| Crystal | Space group | Functional | Remark | ΔH_mix relative to BaZrO3 (I4/mcm) and MgZrO3 (I4/mcm) [meV/atom] |
|---|---|---|---|---|
| BaMgZr2O6 | I-42m | rigid-ion Morse (force field) | doubtful: the cell and its end members may not have kept one structure | 15.45 |